TASK gives AgCaTeF in No. 129 (ε_[001] = -0.5%, uniaxial) a mean electron effective mass of 0.36 electron masses.